Computed values

Formula	Space group	Theory	Result
AuBa₂N	R3m, #160	PBEsol	hole mass (harmonic mean over directions) 0.924 m_e; shear modulus (Hill average) 16.69 GPa; Young's modulus (Hill average) 44.19 GPa; elastic constant C11 55.14 GPa; elastic constant C12 33.92 GPa
Ga2SSe2	I41md	TASK	hole mass (harmonic mean over directions) 0.504 m_e
GaYCO	R3̄m, #166	PBEsol	hole mass (harmonic mean over directions) 0.292 m_e; shear modulus (Hill average) 98.00 GPa; Young's modulus (Hill average) 243.4 GPa; elastic constant C11 311.1 GPa; elastic constant C12 77.40 GPa
InAl2P2As	I-4m2	WC	hole mass (harmonic mean over directions) 0.243 m_e